Computed values

PBEsol run on Si: the Si(001) surface with 1 Hf, 1 N and 1 H added, and 1 Si removed, structure 313e13 finished: net change in energy since the start = -1.42 eV